DFT results

Crystal, Symmetry, System, Functional, Remark, Theoretical VBM–CBM gap [eV], observed
C₁₂H₁₄Cl₂N₂O₈, P1̄, at a pressure of 4.5 GPa, evGW@r2SCAN, -, 6.8, -
CsKCuBrCl₆, P4₂/mmc, -, DD-r2SCANH, -, 1.5, -
SNF, P-421c, -, HSE06+D3(BJ), "doubtful: differences from other cells or methods may come from unequal k-meshes, smearings or other settings", 4.8, -
K₂Sc₂O₂TeS, Pmm2, at the lattice parameters of K₂Ga₂O₂TeS, DFT-PBEsol, -, 0.0, -
high-temperature hexagonal BaAl₂O₄, -, "ε_[0001] = +2.4%, uniaxial", AK13, -, 6.8, unstrained BaAl2O4 (P63): band gap 5.8 eV (approximate)
Mg₂LaBiO₆, R3, -, hybrid DFT (HSE06), -, 3.2, -
YInOTe2, P4/nmm, -, hybrid DFT (HSE06), -, 0.0, -
PdNiSi, P4/nmm, on the lattice of PdNiGe, hybrid DFT (HSE06), -, 0.0, -